DFT results

| crystal | space group | case | functional | result |
|---|---|---|---|---|
| ordered Mg1.5Zn1.5Ga2N4 | C2, no. 5 | - | PBE0 | calculated minimum direct energy gap 3.050 eV |
| LaRhIn5 | P4/mmm | - | PET-OMat-S (machine-learned potential) | average volume per atom 24.7 Å³/atom |
| NbTaSi2 | Pmm2 | -2% uniaxial strain along [001] | PBE | average DOS within approximately ±0.2 eV of the Fermi level 0.392 states/eV per atom; mean carrier speed at the Fermi energy 6.781 10⁵ m/s; strain-induced change in total energy 3.266 meV atom⁻¹; tension-positive uniaxial stress -3.295 GPa |
| cubic Ca3Cl3P | - | - | AM05 | CBM effective mass 0.42 m_e |
| TiAl2 | Cmmm | -3.6% biaxial strain in the (001) plane | PET-OMAD-S (machine-learned potential) | strain-induced change in total energy 26.81 meV atom⁻¹; average in-plane normal stress (+ tensile, − compressive) -8.350 GPa |
| F6K2Si | Fm-3m, no. 225 | +1% (111) biaxial strain, out-of-plane dimension fixed | PET-MAD-S 1.6+D3(BJ) (machine-learned potential) | strain-induced change in total energy 0.505 meV atom⁻¹; average in-plane normal stress (+ tensile, − compressive) 0.586 GPa |
| LuFe6Ge3Si3 | P-6m2 | +2.4% uniaxial strain along [0001], other dimensions held | PBEsol | average DOS within approximately ±0.4 eV of the Fermi level 0.794 states/eV per atom; spin polarisation near the Fermi level -40.41 %; largest local magnetic moment (spin contribution) 1.363 Bohr magnetons; tension-positive uniaxial stress 7.540 GPa |
| Al6As5P | P3m1, no. 156 | constrained to the Ga6PAs5 lattice | SCAN | calculated minimum direct energy gap 2.537 eV |